compound  case  functional  remark  ground-state charge for an electron chemical potential at the VBM of monolayer WSe2 [e]  equilibrium charge state (EF at the 1L-WSe2 CBM) [e]
O vacancy near the interface of amorphous Al2O3 on monolayer WSe2  d = 2.5 Å from interface 2 into a-Al2O3, local coordination 3 × Al  HSE06+D3(BJ)  one site in one model; shallow levels aren't counted; a lower structure may be missing  2  0.00
O vacancy near the interface of amorphous HfO2 on monolayer WSe2  d = 3.2 Å from interface 1 into a-HfO2, local coordination 3 × Hf  HSE06+D3(BJ)  one site in one model; shallow levels aren't counted; a nearby site is lower; a lower state of another sort isn't counted; the defect moves or rebonds away from this site; a lower structure may be missing  2  0.00